First-principles data

Compound & Symmetry & Method & Result \\
\hline
Sb$_{3}$Se$_{4}$ & C2/m, no. 12 & r2SCAN+rVV10 & second-order elastic constant C$_{46}$ 1.0 GPa \\
PbMgFe$_{2}$O$_{6}$ & R3, no. 146 & r2SCAN+U & distance to the convex hull 35 meV/atom; density 6.57 g/cm3; formation energy E$_{f}$ calculated with spin–orbit coupling (SOC) -1.737 eV per atom \\
BaNpTiO$_{6}$ & P-31c, no. 163 & r2SCAN+U & E$_{f}$ -3.20 eV per atom \\
TaNiIrZn & I-4m2 & r²SCAN & reflectivity at 450 nm 54 %; reflectivity at 550 nm 57 %; reflectivity at 633 nm 55 %; reflectivity at 650 nm 55 % \\